Calculated properties

| formula | symmetry | system | theory | remark | result |
|---|---|---|---|---|---|
| gas-phase ligand exchange Ni(EtCp)2 + Al(CH3)3 → Ni(EtCp)(CH3) + Al(EtCp)(CH3)2 | - | - | PW6B95-D3(BJ)//ωB97X-D3(BJ) | not checked against measurements | reaction enthalpy at 298 K 103.6 kJ/mol |
| stibnite (antimony trisulfide) | - | Si incorporated on the Sb sublattice, on the 4c site with 5 S neighbours at a mean 2.70 Å | DD-RSH-CAM | - | distance from the Si atom to its nearest neighbour, S (charge +1) 2.10 Å; displacement of the Si atom from the lattice site (charge +1) 1.06 Å; distance from the Si atom to its nearest neighbour, S (charge -1) 2.27 Å; displacement of the Si atom from the lattice site (charge -1) 0.17 Å |
| bare β-Ga2O3(010) | - | N atom (in C6H16NSi; bonded to 2 C and Si, and to Ga of the surface) of reacted SiH3(NiPr2) (split into C6H16NSi (on Ga and O) and H (on Ga)), coverage 0.73 per nm² | PBEsol ΔSCF on r2SCAN+rVV10 geometries | not checked against measurements; the surface is metastable, as it has a lower form; other products may be lower | core-level N 1s binding-energy shift (relative to N bonded to 2 C and Si in gaseous SiH3(NiPr2)) 0.83 eV |
| aqueous Si-Cl bond hydrolysis in the halogen-etched Si model cluster Si(SiH3)3-Cl | - | 1 further explicit water, in pure water, direct path with no adduct | ωB97M-V/SMD//B3LYP-D4 | this method missed its lab check; the change with temperature is unreliable; rough, as its top isn't a saddle; a lower path may exist | Gibbs energy barrier at 80 °C (largest rise from the reactants or any minimum reached first) 92.0 kJ/mol; log10 of the Eyring rate per bond in s⁻¹ (80 °C, in pure water) -0.7; Gibbs energy barrier at 160 °C (largest rise from the reactants or any minimum reached first) 103.2 kJ/mol; log10 of the Eyring rate per bond in s⁻¹ (160 °C, in pure water) 0.5 |
| the aqueous cleavage of the Si-N bond of SiF2-NH in the ring SiF2NH(SiH2NH)2 (a cluster model of silicon nitride) by water (helped by H3PO4) | - | 3 further explicit waters, etchant at 1 mol/L, associative path | ωB97M-V/SMD//B3LYP-D4 | this method missed its lab check | electronic energy of the seventh intermediate relative to the separated reactants (adduct) -59.9 kJ/mol; electronic energy of the seventh transition state relative to the separated reactants (Si-N breaks) -41.9 kJ/mol; electronic energy of the product complex relative to the separated reactants -100.3 kJ/mol |
| indium phosphide | #216 | brittle cleavage parallel to the (111) crystallographic plane, cut between atomic planes 2.56 Å apart, with In outermost on one side and P on the other | r2SCAN | on a k-mesh that may miss the band edges | computed band gap (at a rigid opening of 0.15 Å) 0.94 eV; computed band gap (at a rigid opening of 0.3 Å) 0.80 eV; computed band gap (at a rigid opening of 0.45 Å) 0.61 eV; computed band gap (at a rigid opening of 0.6 Å) 0.42 eV; computed band gap (at a rigid opening of 0.8 Å) 0.19 eV; computed band gap (at a rigid opening of 1.05 Å) 0.00 eV |
| AbC AcB-stacked SnSSe on SnS2, with SnSSe ordered Se-Sn-S from the bottom | - | sites lettered from the bottom, anions in capitals, strained to a common lattice | LDA | not checked against measurements | valence band maximum relative to the vacuum above -6.310 eV; conduction band minimum relative to the vacuum above -5.701 eV |
| 2H-aluminum nitride | - | Sc-Y pair (Sc_Al–Y_Al), charge -1, spin 1/2, about C1 symmetry, nucleus: Al with 4 N at 1.85 to 1.90 Å, 3.16 Å from the atom with the most spin | HSE06 | the isotropic part lacks core polarization | isotropic ²⁷Al hyperfine coupling a 24.8 MHz; axial ²⁷Al hyperfine coupling b (A∥ = a + 2b) 0.93 MHz |
| bixbyite In2O3 | Ia-3 | Mo on In's site next to Si on In's site, charge +2, spin 1, on the In site with 6 O at a mean 2.19 Å and the In site with 6 O at a mean 2.19 Å, about C1 symmetry, nucleus: In with 6 O at 2.13 to 2.29 Å, 3.34 Å from the atom with the most spin | HSE06 | the isotropic part lacks core polarization | principal ¹¹⁵In hyperfine value (smallest in size) 113 MHz; principal ¹¹⁵In hyperfine value (middle in size) 113 MHz; principal ¹¹⁵In hyperfine value (largest in size) 120 MHz |
| hydrogen interstitial defect in amorphous In-Hf-Zn oxide of metal composition In:Hf:Zn = 3:1:2 | - | 145-atom sample no. 6, Fermi level at the conduction band minimum, against ½H2 | r2SCAN | a learned potential made the glass; not checked against measurements; includes a lasting rearrangement of the glass | formation energy at the most stable site (charge -1, as a hydroxyl beside two trapped electrons) -0.61 eV |
| reaction Rh(C2H4)2(acac)* + H* → Rh(C2H4)2* + Hacac* on Rh(100) | - | Hacac: acetylacetone (enol), acac: acetylacetonate | optB88-vdW//rev-vdW-DF2 | the same calculation in rev-vdW-DF2 missed its lab check; the saddle is only one stage's, and another may be higher; DFT didn't follow the whole path | activation barrier from the separately adsorbed reactants 1.17 eV |
| monoclinic ZrO2 | P21/c | Rh on Zr's site, charge 0, spin 1/2, about C1 symmetry, nucleus: O with 1 Rh at 1.90 Å and 2 Zr at 2.10 to 2.19 Å, 1.9 Å from the atom with the most spin | DD-PBE0 on HSE06 geometries | - | isotropic ¹⁷O hyperfine coupling a -11.0 MHz; axial ¹⁷O hyperfine coupling b (A∥ = a + 2b) -23.0 MHz; quadrupole coupling eQVzz/h of ¹⁷O -5.32 MHz; net spin on the atom (in its Voronoi cell) 0.136 electrons |
| cluster of 2 Re atoms on α-cristobalite SiO2(101) terminated by 2.4 OSi(CH3)3 and 2.4 OH groups per square nanometer | - | lowest form found, unreacted with the surface | r2SCAN+rVV10 | this method missed its lab check; an atom lies within the surface; may include a change of the surface itself; rests on an intact structure that is metastable against reacting with the surface | binding energy per atom against isolated adatoms (positive if bound) 1.82 eV; energy to detach one atom as an isolated adatom 3.64 eV |
| amorphous Ga-Zn-O with Ga:Zn = 1:2 | - | Zn atom (bonded to 4 O; 3.88 Å from the defect) at interstitial H (charge -1; as H on metal; nearest metals Zn at 1.6 Å, Zn at 1.8 Å, Ga at 3.2 Å, Ga at 3.4 Å and Zn at 3.5 Å) | r2SCAN | such values missed their lab check; a learned potential made the glass; usually not the lowest form at this charge; includes a lasting rearrangement of the glass; the sign means little, as η is near 1 | quadrupole coupling C_Q of ⁶⁷Zn 11.5 MHz; field-gradient asymmetry η 0.94 |
| reaction Mo(C6H6)2(g) + 2/3 Si3H8(g) → MoSi2(s) + C6H6(g) + 3 C2H2(g) + 8/3 H2(g) | - | - | ωB97M(2) with measured sublimation enthalpies and rev-vdW-DF2's formation energy of the solid | the same calculation in ωB97M-V missed its lab check | reaction enthalpy at 298 K 3.13 eV |
| hafnium | #194 | vacancy-assisted Sb migration, on Hf's site, paired with a vacancy of Hf | optB86b-vdW on r2SCAN geometries | not checked against measurements | migration barrier (within the (001) plane) 0.92 eV; upper bound on the migration barrier (in all three dimensions) 1.12 eV; top of the highest hop in which the guest moves (above the lowest guest-vacancy pair) 0.88 eV; solute-vacancy binding energy (positive if they attract) 0.25 eV |